Computed values

Cu₃Rh (Cmmm) was studied in GGA-PBEsol, where its DOS near EF (about ±0.2 eV) equals 0.718 states/eV per atom and its mean Fermi velocity ⟨vF⟩ equals 3.900 10⁵ m/s.

Ag (R3̄m) was studied in GGA-PBEsol, where its frequency of the lowest Γ-point optical mode (negative values denote imaginary frequencies) equals 59.97 1/cm.